[PBEsol] ordered Hf0.5Ti1.5Zn (P4mm): min. optical phonon freq. at Γ (imag. as negative) = 100.8 1/cm
[PBEsol] zincblende cadmium selenide, biaxially strained by -2% in the (110) plane: min. optical phonon freq. at Γ (imag. as negative) = 170.6 1/cm